crystal, symmetry, case, functional, remark, result
Ta2WMoC4, #156, "Hf atom occupying a Ta lattice site (site 1 of 2), on 1 of 8 sublattice sites", r2SCAN, -, "lattice constant a 2.982 Å; cell parameter along the c axis 11.41 Å; ⟨dNN⟩ (dopant site, 6-fold coordination) 2.310 Å; ΔV/V (per-atom volumes) 0.736 %"
La2Ni4AuSb3, #115, "Hg atom occupying an Au lattice site, on 1 of 4 sublattice sites", WC, doubtful: it includes the strain energy of another functional's geometry, substitution energy 0.10 eV